With r²SCAN+rVV10, we obtain for FeP3N6 (Ibam) a largest site-resolved magnetic moment of 0.89 μ_B and a saturation magnetization of 0.12 T.